DFT results

AlN(0001) face with θ_NH2 = 3/4 and θ_NH3 = 1/4 on the topmost Al sites, etch step *Al + *NH2 + HF(g) → *Al-F + NH3(g) (HF turning NH2 into NH3), 1.00 nm² cell
functional: r²SCAN+rVV10
remark: the polar slab has an unscreened field
Al–F distance of the newly created bond at the product geometry: 1.72 Å

fluorinated α-Al2O3(0001), with 15.3 bridging F per nm², etch step *AlF3 + *O + HF(g) + HF(g) → *AlF3-F + *O-H + HF(g) (HF splitting its H-F bond over AlF3 and O, with a second HF as the proton's relay), 1.37 nm² cell
functional: r²SCAN+rVV10
remark: a surface atom is also pulled from its site
equilibrium length of the newly formed Al-F bond in the optimized product structure: 1.62 Å
equilibrium length of the newly formed O-H bond in the optimized product structure: 0.97 Å